Relaxed structures from a DFT study of As on Mg's site in MgZnSe2 (P-4m2)

They can include metastable forms and reference structures, such as a clean host or a free molecule. Learned potentials proposed many of the starting structures, and made any amorphous part.

A periodic cell (AsMg11Se24Zn12, charge +2, net moment 1 μB), relaxed in HSE06:
48
Lattice="-4.0806 -8.1612 -5.8158 4.0806 -8.1612 5.8158 -8.1612 4.0806 5.8158" pbc="T T T"
Zn -6.217 -6.15 -2.869
Se -2.065 -12.198 -1.524
Se -6.108 -8.167 -1.521
Se -2.041 -8.16 -1.495
Se -6.142 -4.094 -1.549
Se -2.073 -4.114 -1.541
As -0.002 -16.311 -0.003
Mg -4.111 -12.2 0
Mg -4.084 -8.173 0.033
Mg -8.124 -4.091 0.046
Mg -4.113 -4.113 -0.005
Se -0.011 -14.314 1.49
Se -8.138 -6.139 1.51
Se -4.072 -6.127 1.524
Se 0.024 -6.105 1.543
Se -4.101 -2.052 1.488
Se -8.152 -2.029 1.496
Se 0.001 -1.986 1.47
Se -4.091 -10.208 1.566
Se 0.005 -10.196 1.552
Zn -2.041 -10.185 2.928
Zn -6.147 -10.088 2.879
Zn -10.097 -6.071 2.935
Zn -6.096 -6.106 2.91
Zn -2.041 -6.109 2.896
Zn -10.11 -2.084 2.931
Zn -6.124 -2.063 2.901
Zn -2.142 -2.009 2.919
Se -2.02 -4.051 4.248
Se -6.182 -12.242 4.321
Se 2.095 -8.156 4.315
Se -6.109 -8.136 4.314
Se -1.992 -8.142 4.285
Se -6.125 -4.078 4.29
Se -6.117 -0.021 4.293
Mg -4.041 -8.152 5.792
Mg -8.163 -8.091 5.768
Mg -8.136 -4.072 5.833
Mg -4.066 -4.068 5.766
Mg -8.172 -0.054 5.752
Mg -4.075 -0.01 5.806
Mg -0.032 -8.14 5.878
Se -4.079 -6.101 7.308
Se -0.037 -6.078 7.347
Se -4.07 -2.052 7.326
Zn -6.088 -6.216 8.669
Zn -2.089 -6.218 8.691
Zn -6.08 -1.933 8.681

A periodic cell (AsMg11Se24Zn12, charge +1), relaxed in HSE06:
48
Lattice="-4.0806 -8.1612 -5.8158 4.0806 -8.1612 5.8158 -8.1612 4.0806 5.8158" pbc="T T T"
Zn -6.18 -6.114 -2.861
Se -2.044 -12.22 -1.511
Se -6.112 -8.154 -1.51
Se -2.04 -8.148 -1.502
Se -6.141 -4.066 -1.511
Se -2.057 -4.073 -1.503
As 0.008 -16.301 0.014
Mg -4.09 -12.222 0.003
Mg -8.156 -8.156 -0.001
Mg -4.078 -8.16 0.02
Mg -8.156 -4.072 0.038
Mg -4.103 -4.087 0.01
Se -4.073 -10.201 1.537
Se 0 -10.18 1.545
Se -8.155 -6.123 1.52
Se -4.076 -6.118 1.523
Se 0.01 -6.104 1.536
Se -8.166 -2.021 1.521
Se -4.096 -2.04 1.514
Se -0.014 -14.211 1.564
Se -0.01 -2.061 1.552
Zn -2.04 -10.183 2.929
Zn -6.125 -10.135 2.883
Zn -10.151 -6.094 2.936
Zn -6.108 -6.108 2.908
Zn -2.042 -6.107 2.907
Zn -10.161 -2.037 2.942
Zn -6.128 -2.048 2.912
Zn -2.104 -2.023 2.934
Se -6.104 -12.233 4.259
Se -6.111 -8.143 4.304
Se -2.017 -8.142 4.297
Se 2.032 -8.148 4.267
Se -6.126 -4.076 4.297
Se -2.032 -4.068 4.288
Se -6.116 -0.005 4.301
Mg -4.061 -8.155 5.805
Mg -0.012 -8.152 5.847
Mg -8.155 -8.102 5.796
Mg -8.149 -4.064 5.829
Mg -4.078 -4.075 5.795
Mg -8.16 -0.017 5.792
Se -4.08 -6.111 7.321
Se -0.009 -6.101 7.339
Se -4.071 -2.04 7.322
Zn -6.102 -6.165 8.696
Zn -2.057 -6.175 8.697
Zn -6.094 -1.971 8.694

A periodic cell (AsMg11Se24Zn12, net moment 1 μB), relaxed in HSE06 with forces of up to 0.18 eV/Å left:
48
Lattice="-4.0806 -8.1612 -5.8158 4.0806 -8.1612 5.8158 -8.1612 4.0806 5.8158" pbc="T T T"
Zn -6.234 -6.092 -2.869
Zn -2.012 -10.228 -2.849
Zn -2.025 -6.072 -2.848
Se -2.022 -12.284 -1.51
Se -6.153 -8.149 -1.519
Se -2.034 -8.149 -1.522
Se -6.16 -4.055 -1.494
Se -2.042 -4.031 -1.489
Mg -0.007 -8.156 0.021
Mg -4.085 -8.141 -0.029
Mg -8.249 -4.076 -0.014
Mg -4.099 -4.081 -0.001
As -11.705 -4.067 0.374
Se -4.063 -10.186 1.468
Se 0.011 -10.208 1.52
Se -8.196 -6.122 1.503
Se -4.095 -6.121 1.514
Se 0.013 -6.107 1.526
Se -8.212 -2.033 1.501
Se -4.124 -2.027 1.499
Se -0.036 -14.182 1.647
Se -0.027 -2.109 1.632
Zn -6.138 -10.173 2.796
Zn -2.041 -10.2 2.89
Zn 2.046 -10.136 2.94
Zn 2.053 -6.196 2.945
Zn -6.145 -6.125 2.886
Zn -2.04 -6.13 2.889
Zn -6.166 -2.048 2.881
Zn -2.148 -2.036 2.938
Se -6.044 -12.265 4.086
Se -6.133 -8.185 4.252
Se -2.019 -8.167 4.281
Se -6.155 -4.085 4.272
Se -2.062 -4.093 4.29
Se -6.153 0.006 4.258
Se 2.2 -8.17 4.351
Mg 0.095 -8.187 5.727
Mg -8.145 -8.154 5.801
Mg -4.083 -8.181 5.761
Mg -4.113 -4.095 5.793
Mg -0.001 -4.083 5.794
Mg -8.161 0.002 5.806
Mg -4.128 0.005 5.794
Se -4.132 -6.151 7.279
Se -0.006 -6.158 7.266
Se -4.118 -2.04 7.287
Zn -2.075 -6.184 8.599

A periodic cell (AsMg11Se24Zn12, charge -1), relaxed in HSE06:
48
Lattice="-4.0806 -8.1612 -5.8158 4.0806 -8.1612 5.8158 -8.1612 4.0806 5.8158" pbc="T T T"
Zn -6.234 -6.027 -2.826
Zn -1.972 -6.046 -2.798
Se -2.01 -12.339 -1.5
Se -1.995 -8.151 -1.497
Se -6.135 -8.138 -1.526
Se -2.063 -3.982 -1.455
Se -6.332 -4.043 -1.376
Mg 0.013 -8.168 0.042
Mg -4.065 -8.137 -0.04
Mg -4.174 -4.064 -0.031
Mg -8.621 -4.067 0.183
As -11.482 -4.003 0.444
Se -4.074 -10.189 1.438
Se -0.068 -10.255 1.487
Se -4.091 -6.11 1.499
Se -0.014 -6.06 1.46
Se -4.084 -2.018 1.494
Se -8.144 -6.163 1.554
Se -8.149 -1.988 1.567
Se 0.086 -2.048 1.661
Se 0.008 -14.149 1.781
Zn -6.165 -10.2 2.753
Zn -2.091 -10.269 2.926
Zn 1.968 -10.142 2.883
Zn 1.999 -6.223 2.897
Zn -6.106 -6.148 2.915
Zn -2.032 -6.125 2.862
Zn -6.098 -2.034 2.908
Zn -2.068 -2.006 2.889
Zn -10.113 -6.174 3.018
Se -6.025 -12.298 3.946
Se -2.04 -8.17 4.243
Se 2.117 -8.19 4.238
Se -6.137 -8.231 4.255
Se -6.13 -4.092 4.285
Se -2.034 -4.079 4.258
Se -6.138 0.031 4.26
Mg -4.079 -8.211 5.746
Mg 0.092 -8.196 5.669
Mg -8.147 -8.246 5.828
Mg -4.075 -4.101 5.781
Mg 0.009 -4.106 5.79
Mg -4.105 0.025 5.782
Mg -8.161 0.105 5.803
Se -4.163 -6.174 7.233
Se 0.021 -6.188 7.242
Se -4.146 -2.032 7.243
Zn -2.083 -6.206 8.526

A periodic cell (AsMg11Se24Zn12, charge +3), relaxed in DD-RSH-CAM:
48
Lattice="-4.0806 -8.1612 -5.8158 4.0806 -8.1612 5.8158 -8.1612 4.0806 5.8158" pbc="T T T"
Zn -6.294 -6.184 -2.838
Se -6.154 -4.116 -1.554
Se -2.09 -12.17 -1.509
Se -6.097 -8.183 -1.496
Se -2.04 -8.166 -1.451
Se -2.099 -4.157 -1.545
Mg -4.133 -12.178 0.006
Mg -4.133 -4.142 -0.012
Mg -4.086 -8.187 0.061
Mg -8.105 -4.103 0.067
Se -0.016 -14.441 1.402
Se -4.113 -2.071 1.448
Se -0.002 -1.891 1.379
Se 0.004 -10.22 1.548
Se -8.117 -6.155 1.49
Se -4.067 -6.136 1.513
Se 0.035 -6.099 1.539
Se -8.131 -2.024 1.457
Se -4.104 -10.219 1.587
Zn -2.043 -10.188 2.94
Zn -6.167 -10.012 2.864
Zn -6.08 -6.095 2.915
Zn -2.039 -6.111 2.892
Zn -10.032 -2.13 2.945
Zn -6.119 -2.079 2.896
Zn -2.211 -2.001 2.934
Zn -10.024 -6.045 2.961
Se -2.008 -4.044 4.238
Se -6.099 -8.115 4.349
Se -1.951 -8.14 4.294
Se -6.129 -4.077 4.306
Se -6.112 -0.042 4.313
Se -6.273 -12.242 4.409
Se 2.175 -8.164 4.407
Mg -8.171 -8.092 5.741
Mg -4.058 -4.065 5.738
Mg -8.184 -0.081 5.716
Mg -4.01 -8.143 5.774
Mg -4.072 -0.024 5.807
Mg -0.043 -8.13 5.924
Mg -8.12 -4.081 5.852
Se -4.081 -6.092 7.274
Se -0.076 -6.051 7.345
Se -4.069 -2.065 7.306
Zn -6.076 -6.294 8.63
Zn -2.126 -6.275 8.682
Zn -6.065 -1.867 8.656
As -4.086 -4.079 11.616

A periodic cell (AsMg11Se24Zn12, charge +2, net moment 1 μB), relaxed in DD-RSH-CAM with forces of up to 0.12 eV/Å left:
48
Lattice="-4.0806 -8.1612 -5.8158 4.0806 -8.1612 5.8158 -8.1612 4.0806 5.8158" pbc="T T T"
Zn -6.215 -6.15 -2.868
Se -2.066 -12.201 -1.508
Se -6.106 -8.168 -1.506
Se -2.041 -8.161 -1.479
Se -6.142 -4.094 -1.535
Se -2.074 -4.11 -1.525
As -0.003 -16.31 -0.002
Mg -4.111 -12.2 0
Mg -4.084 -8.174 0.034
Mg -8.122 -4.09 0.046
Mg -4.114 -4.113 -0.005
Se 0.002 -1.982 1.447
Se -0.011 -14.317 1.468
Se 0.005 -10.196 1.537
Se -8.142 -6.139 1.495
Se -4.074 -6.128 1.508
Se 0.024 -6.105 1.528
Se -4.098 -2.052 1.472
Se -8.154 -2.028 1.481
Se -4.091 -10.208 1.55
Zn -2.042 -10.185 2.928
Zn -6.147 -10.09 2.879
Zn -10.1 -6.073 2.937
Zn -6.097 -6.107 2.91
Zn -2.041 -6.108 2.896
Zn -10.111 -2.084 2.933
Zn -6.124 -2.062 2.9
Zn -2.14 -2.009 2.919
Se -6.188 -12.243 4.343
Se 2.101 -8.157 4.338
Se -6.109 -8.138 4.33
Se -1.992 -8.141 4.3
Se -6.125 -4.077 4.304
Se -2.02 -4.051 4.264
Se -6.117 -0.018 4.308
Mg -4.04 -8.15 5.792
Mg -8.164 -8.089 5.767
Mg -8.137 -4.072 5.834
Mg -4.066 -4.069 5.765
Mg -8.173 -0.057 5.751
Mg -4.074 -0.011 5.806
Mg -0.033 -8.14 5.878
Se -4.079 -6.101 7.293
Se -0.033 -6.078 7.33
Se -4.07 -2.053 7.31
Zn -6.088 -6.214 8.669
Zn -2.087 -6.216 8.688
Zn -6.081 -1.935 8.681

A periodic cell (AsMg11Se24Zn12, charge +1), relaxed in DD-RSH-CAM:
48
Lattice="-4.0806 -8.1612 -5.8158 4.0806 -8.1612 5.8158 -8.1612 4.0806 5.8158" pbc="T T T"
Zn -6.18 -6.114 -2.861
Se -2.044 -12.22 -1.499
Se -6.112 -8.154 -1.497
Se -2.04 -8.148 -1.49
Se -6.141 -4.066 -1.498
Se -2.056 -4.073 -1.491
As 0.009 -16.301 0.013
Mg -4.089 -12.222 0.003
Mg -8.157 -8.156 -0.001
Mg -4.077 -8.16 0.02
Mg -8.157 -4.073 0.038
Mg -4.102 -4.087 0.01
Se -4.073 -10.201 1.525
Se 0 -10.18 1.532
Se -8.155 -6.123 1.507
Se -4.076 -6.118 1.511
Se 0.01 -6.104 1.523
Se -0.01 -2.061 1.539
Se -8.166 -2.021 1.508
Se -4.096 -2.04 1.501
Se -0.013 -14.211 1.551
Zn -2.04 -10.183 2.929
Zn -6.126 -10.135 2.883
Zn -10.151 -6.094 2.936
Zn -6.109 -6.108 2.908
Zn -2.041 -6.107 2.907
Zn -10.162 -2.037 2.942
Zn -6.129 -2.047 2.912
Zn -2.104 -2.023 2.934
Se -6.105 -12.233 4.271
Se -6.112 -8.143 4.317
Se -2.017 -8.142 4.31
Se 2.033 -8.148 4.279
Se -6.126 -4.076 4.31
Se -2.032 -4.068 4.301
Se -6.116 -0.005 4.313
Mg -4.062 -8.155 5.805
Mg -0.011 -8.152 5.847
Mg -8.155 -8.103 5.796
Mg -8.149 -4.064 5.829
Mg -4.079 -4.075 5.795
Mg -8.16 -0.017 5.792
Se -4.08 -6.111 7.308
Se -0.009 -6.102 7.327
Se -4.071 -2.04 7.31
Zn -6.102 -6.165 8.696
Zn -2.058 -6.175 8.697
Zn -6.094 -1.971 8.694

A periodic cell (AsMg11Se24Zn12, net moment 1 μB), relaxed in DD-RSH-CAM with forces of up to 0.17 eV/Å left:
48
Lattice="-4.0806 -8.1612 -5.8158 4.0806 -8.1612 5.8158 -8.1612 4.0806 5.8158" pbc="T T T"
Zn -2.013 -10.227 -2.85
Zn -6.238 -6.092 -2.868
Zn -2.026 -6.072 -2.85
Se -2.023 -12.283 -1.495
Se -6.152 -8.149 -1.504
Se -2.034 -8.149 -1.507
Se -6.157 -4.055 -1.479
Se -2.043 -4.032 -1.475
Mg -0.006 -8.156 0.021
Mg -4.085 -8.141 -0.028
Mg -8.242 -4.076 -0.015
Mg -4.099 -4.081 0
As -11.695 -4.067 0.382
Se -4.063 -10.186 1.453
Se 0.011 -10.207 1.506
Se -8.197 -6.121 1.486
Se -4.094 -6.121 1.499
Se 0.014 -6.108 1.512
Se -8.213 -2.033 1.485
Se -4.124 -2.027 1.484
Se -0.039 -14.178 1.633
Se -0.029 -2.113 1.617
Zn -6.138 -10.171 2.795
Zn -2.041 -10.201 2.89
Zn 2.046 -10.137 2.941
Zn 2.053 -6.196 2.946
Zn -6.146 -6.125 2.885
Zn -2.04 -6.129 2.89
Zn -6.167 -2.048 2.88
Zn -2.149 -2.036 2.939
Se -6.037 -12.266 4.098
Se -6.134 -8.184 4.267
Se -2.019 -8.167 4.295
Se -6.155 -4.085 4.286
Se -2.061 -4.092 4.306
Se -6.154 0.006 4.274
Se 2.2 -8.171 4.37
Mg 0.094 -8.187 5.728
Mg -8.146 -8.152 5.801
Mg -4.083 -8.181 5.76
Mg -4.113 -4.095 5.792
Mg -0.002 -4.083 5.794
Mg -8.163 -0.001 5.806
Mg -4.127 0.005 5.793
Se -0.007 -6.158 7.25
Se -4.134 -6.151 7.263
Se -4.119 -2.04 7.271
Zn -2.076 -6.187 8.597

A periodic cell (AsMg11Se24Zn12, charge -1), relaxed in DD-RSH-CAM:
48
Lattice="-4.0806 -8.1612 -5.8158 4.0806 -8.1612 5.8158 -8.1612 4.0806 5.8158" pbc="T T T"
Zn -6.241 -6.026 -2.824
Zn -1.972 -6.049 -2.803
Se -2.011 -12.334 -1.487
Se -1.995 -8.15 -1.482
Se -6.135 -8.138 -1.512
Se -6.329 -4.042 -1.359
Se -2.063 -3.987 -1.441
Mg 0.013 -8.167 0.043
Mg -4.065 -8.136 -0.04
Mg -4.172 -4.064 -0.03
Mg -8.609 -4.067 0.181
As -11.476 -4 0.447
Se -4.074 -10.189 1.424
Se -0.011 -6.06 1.447
Se -0.067 -10.254 1.474
Se -8.143 -6.164 1.537
Se -4.09 -6.11 1.485
Se -4.085 -2.019 1.479
Se -8.148 -1.985 1.551
Se 0.085 -2.047 1.644
Se 0.003 -14.146 1.77
Zn -6.164 -10.199 2.756
Zn -2.091 -10.27 2.926
Zn 1.971 -10.146 2.884
Zn 2.002 -6.221 2.899
Zn -6.106 -6.148 2.915
Zn -2.031 -6.124 2.863
Zn -6.098 -2.036 2.908
Zn -2.069 -2.005 2.888
Zn -10.114 -6.17 3.013
Se -6.016 -12.302 3.959
Se -6.14 -8.23 4.27
Se -2.043 -8.17 4.256
Se 2.109 -8.192 4.251
Se -6.131 -4.093 4.299
Se -2.035 -4.078 4.272
Se -6.139 0.029 4.276
Mg -4.081 -8.21 5.745
Mg 0.088 -8.197 5.67
Mg -8.15 -8.245 5.83
Mg -4.076 -4.1 5.78
Mg 0.008 -4.106 5.789
Mg -4.105 0.024 5.782
Mg -8.162 0.103 5.803
Se -4.163 -6.172 7.219
Se 0.02 -6.188 7.226
Se -4.145 -2.033 7.23
Zn -2.083 -6.211 8.527
